Calculated properties

PBEsol on HSE06 geometries run on Si-I, (N_Si + B_Si) complex, charge -1, spin 1/2, about C3v symmetry, nucleus: Si with 4 Si at 2.36 Å, 5.59 Å from the atom with the most spin, mean of 3 alike (remark: sensitive to the k-mesh; the isotropic part lacks core polarization) finished: isotropic hyperfine interaction with the ²⁹Si nucleus = -23.6 MHz, A_dip(²⁹Si) (A∥ = A_iso + 2A_dip) = -1.04 MHz